detailed balance with unit sticking on RPBE//rev-vdW-DF2 gives CO adsorbed on the Mo (110) facet (remark: the same calculation in rev-vdW-DF2 missed its lab check on binding energies) a desorption rate constant at 200 °C, log10(k/s⁻¹) of 0.9, a desorption rate constant at 300 °C, log10(k/s⁻¹) of 3.5 and a desorption rate constant at 400 °C, log10(k/s⁻¹) of 5.3.